Within r2SCAN+rVV10, the AlN(0001) surface with 3/4 ML NH$_2$ and 1/4 ML NH$_3$ atop Al, after substitution of Br for 9.0 NH$_2$ per nm² (periodic surface cell, 1.00 nm² in area) (remark: a rebuilt layer, which a real surface needn't reach; the polar slab has an unscreened field) is found to have a lowest unoccupied level of the slab's upper half (relative to vacuum) of -3.81 eV.
restructured amorphous Al$_2$O$_3$ bearing OH groups, of which 0.9 per nm² have been replaced with fluorine (periodic surface cell, 1.11 nm² in area) was studied in r2SCAN+rVV10 (remark: a rebuilt layer, which a real surface needn't reach; one patch of a glass that a learned potential made), where its lowest unoccupied level of the slab's upper half (relative to vacuum) equals -2.21 eV.